{"compound": "AlCu", "space_group": "P-6m2", "system": "(11-20) surface, 8.3 Å film", "method": "LDA", "work function [eV]": 4.33}